First-principles data

pristine (100) surface of TiN, reaction ZnEt2 → ZnEt* + Et* (ZnEt2 = diethylzinc), 1.16 nm² of surface per supercell by r²SCAN+rVV10 → Bader charge of the reacting Ti atom at the transition state 1.82 e, Bader charge of the reacting N atom at the transition state -1.83 e, Bader charge of the reacting Zn atom at the transition state 0.62 e, Bader charge of the reacting C atom at the transition state -0.37 e